Calculated properties

r2SCAN+D3(BJ) predicts that the (110) surface of Rh8Al (I4/mmm) (5.7 Å film) (remark: doubtful: it includes the strain energy of another functional's geometry) has a surface energy per unit area of 2.81 J/m2.
r2SCAN gives monoclinic ordered Mg0.25Cd0.5Zn0.25O(010) surface (No. 12) (slab thickness = 4.7 Å) a surface energy per unit area of 1.73 J/m2.
HSE06 gives tetragonal NbNi4P2(001) surface (No. 136) (slab thickness = 3.5 Å) (remark: doubtful: it includes the strain energy of another functional's geometry) a surface energy per unit area of 2.12 J/m2.
r2SCAN predicts that the (010) surface of CdZnSeTe (Cc) (8.6 Å film) has a surface energy per unit area of 0.32 J/m2.
HSE06 gives the (11-20) facet of rhombohedral Ti (titanium) (No. 166) (slab thickness = 5.8 Å) (remark: doubtful: it includes the strain energy of another functional's geometry) a surface energy per unit area of 2.01 J/m2. As measured, Ti (phase not stated) has a mean surface energy of 1.69 J/m² (at the melting point).
HSE06 predicts that the (010) surface of Ba2MnB2O6 (C2/m) (8.0 Å film) (remark: not the ground state) has a surface energy per unit area of 0.83 J/m2.
r2SCAN predicts that hexagonal Hf4C2SbAs(11-20) surface (No. 187) (slab thickness = 6.7 Å) has a surface energy per unit area of 2.00 J/m2.
r2SCAN gives trigonal Pd2TeSe6(0001) surface (No. 162) (slab thickness = 14.5 Å) a surface energy per unit area of 0.10 J/m2.
r2SCAN predicts that orthorhombic MoCr(010) surface (No. 65) (slab thickness = 12.8 Å) (remark: doubtful: it includes the strain energy of another functional's geometry) has a surface energy per unit area of 2.91 J/m2.
PET-OMat-S (machine-learned potential) predicts that tetragonal NpPd2Si2(100) surface (No. 139) (slab thickness = 4.0 Å) (remark: not the ground state) has a surface energy per unit area of 1.47 J/m2.
LDA predicts that hexagonal Y3PdZn3Si2(10-10) surface (No. 189) (slab thickness = 17.6 Å) (remark: doubtful: it includes the strain energy of another functional's geometry) has a surface energy per unit area of 1.63 J/m2.
MEAM (force field) gives the (100) facet of monoclinic FePt (iron platinum) (No. 12) (slab thickness = 13.0 Å) a surface energy per unit area of 2.34 J/m2.
PBEsol predicts that rhombohedral BaNiCu2(11-20) surface (No. 160) (slab thickness = 10.4 Å) has a surface energy per unit area of 1.01 J/m2.
HSE06 predicts that the (100) surface of TaMoO4 (Cmmm) (13.9 Å film) (remark: doubtful: it includes the strain energy of another functional's geometry) has a surface energy per unit area of 0.68 J/m2.
LDA gives orthorhombic Ir3Zn2Ga(010) surface (No. 65) (slab thickness = 19.1 Å) (remark: doubtful: it includes the strain energy of another functional's geometry) a surface energy per unit area of 2.63 J/m2.
MACE-MPA-0 (machine-learned potential) gives orthorhombic BaMg2S3(010) surface (No. 71) (slab thickness = 7.7 Å) a surface energy per unit area of 0.43 J/m2.
PBEsol gives hexagonal Ti4AuAsN2(11-20) surface (No. 187) (slab thickness = 6.1 Å) a surface energy per unit area of 2.01 J/m2.
vdW-DF3-opt2 gives tetragonal Nb5Al3(101) surface (No. 140) (slab thickness = 4.5 Å) (remark: doubtful: it includes the strain energy of another functional's geometry) a surface energy per unit area of 2.17 J/m2.
SevenNet-0 (machine-learned potential) gives orthorhombic UTcC2(001) surface (No. 62) (slab thickness = 16.4 Å) a surface energy per unit area of 2.10 J/m2.
PET-OMAD-S (machine-learned potential) gives trigonal Rh2In2Sn(10-10) surface (No. 164) (slab thickness = 3.8 Å) a surface energy per unit area of 1.52 J/m2.
HISS predicts that the (11-20) surface of Sc4GaAlN2 (P-6m2) (4.8 Å film) (remark: doubtful: it includes the strain energy of another functional's geometry) has a surface energy per unit area of 1.66 J/m2.
GAM predicts that tetragonal Ca4BiTe2Br(100) surface (No. 139) (slab thickness = 6.3 Å) (remark: doubtful: it includes the strain energy of another functional's geometry) has a surface energy per unit area of 0.21 J/m2.
HSE03 gives the (010) surface of Au3In2Sn (P21/m) (3.8 Å film) (remark: doubtful: it includes the strain energy of another functional's geometry) a surface energy per unit area of 0.52 J/m2.
HSE06 predicts that tetragonal Ti2Ge(100) surface (No. 129) (slab thickness = 11.0 Å) (remark: doubtful: it includes the strain energy of another functional's geometry) has a surface energy per unit area of 2.23 J/m2.